Task: estimate the HSE06 hybrid DFT result for CuPtO3 (space group Cmmm).
Answer: largest magnitude of the magnetisation integrated over one Cu-centred atomic sphere 0.77 μB

Q: What does r2SCAN+rVV10 give for CaCl8Cs3Tl3 (space group R-3m)?
A: The cell volume per atom is 37.6 Å³/atom.

Task: estimate the r2SCAN meta-GGA result for O6PuRuSr (space group P-31c).
Answer: conduction-band effective mass parallel to the ab plane 8.1 m_0

Task: estimate the r2SCAN meta-GGA result for Li3PaPu2Se6 (space group C2/m).
Answer: density of states at the Fermi level 0.70 per eV per atom